- amorphous InGaZnO4 of low density (5.24 g/cm³), O atom (bonded to 1 In, 1 Ga and 1 Zn; 2.89 Å from the defect) at interstitial H (charge -1; as H on metal; nearest metals Zn at 1.6 Å, Zn at 1.7 Å, Ga at 3.0 Å, In at 3.1 Å and Zn at 3.1 Å): r2SCAN (remark: not checked against measurements; a learned potential made the glass; usually not the lowest form at this charge; includes a lasting rearrangement of the glass; without the cell's charged background, about 0.2 eV higher per unit of positive charge; with the core hole its sign may differ) initial-state O 1s core-level binding energy shift relative to the O average in the defect-free film -0.57 eV, O 1s binding energy shift without final-state effects, relative to the same atom in the absence of the defect -0.41 eV